DFT results

Within PBE+D3(BJ), a sheet of WSeTe (remark: doubtful) is found to have an electron affinity of 3.81 eV.